The Mg_Ga–Al_Ga complex in beta-Ga2O3 (charge 0, spin 1/2, on the Ga site with 6 O at a mean 2.00 Å and the Ga site with 6 O at a mean 2.00 Å, about C1 symmetry, nucleus: Ga with 4 O at 1.81 to 1.93 Å, 1.93 Å from the atom with the most spin) was studied in PBEsol on HSE06 geometries (remark: the isotropic part lacks core polarization), where its A_iso(⁶⁹Ga) equals -54.6 MHz and its dipolar hyperfine coupling T(⁶⁹Ga) (A∥ = A_iso + 2T) equals 1.81 MHz.

Within DD-PBE0 on HSE06 geometries, Sc on Ga's site next to interstitial N in wurtzite GaN (P63mc) (charge +2, spin 1/2, about Cs symmetry, nucleus: Ga with 3 N at 1.87 Å, 2.56 Å from the atom with the most spin) (remark: the isotropic part lacks core polarization) is found to have an A_iso(⁶⁹Ga) of 4.67 MHz and a dipolar hyperfine coupling T(⁶⁹Ga) (A∥ = A_iso + 2T) of 0.33 MHz.